GLLB-SC gives BaCaHf2O6 in P4/mmm (at 5 gigapascals) (remark: doubtful) a directionally averaged hole effective mass (harmonic mean) of 1.649 m₀.